Simulation summary

crystal, space group, method, remark, formation energy [eV/atom]
rhombohedral Cd3Hg2S4Se, No. 160, PET-OMat-S (machine-learned potential), -, -0.44
tetragonal Ag4Cu4Ge, No. 139, r²SCAN-L, doubtful: it includes the strain energy of another functional's geometry, 0.15
monoclinic GaIn3Co2Fe, No. 12, SevenNet-l3i5 (machine-learned potential), -, 0.05
trigonal Pb2Cu2ScCa, No. 164, DFT-PBEsol, -, -0.33
MgCdSn2P4, I-4, WC, doubtful: it includes the strain energy of another functional's geometry, -0.21
CuInC4N4, P-43m, vdW-DF-cx, doubtful: it includes the strain energy of another functional's geometry, 0.54
trigonal Ca2GeS3, No. 164, PET-MAD-S 1.6 (machine-learned potential), -, -1.69
monoclinic SnGe6S3Te4, No. 8, DFT-PBEsol, -, -0.17
rhombohedral AlRuIrTa, No. 160, N12, -, -0.65
trigonal In4P2AsSb, No. 156, TPSS, -, -0.13
hexagonal YSH, No. 194, DFT (LDA), -, -1.77
orthorhombic ZrZn2O4, No. 55, DFT (r2SCAN), -, -2.44
trigonal Ta2HfS5Se, No. 156, HSE06+D3(BJ), -, -1.37
cubic GaIrBe4, No. 216, SevenNet-0+D3(BJ) (machine-learned potential), -, -0.42
cubic CuNi4Y, No. 216, SevenNet-0 (machine-learned potential), -, -0.30
tetragonal ordered Cd0.5Zn0.5Se, No. 122, MS2, doubtful: it includes the strain energy of another functional's geometry, -0.61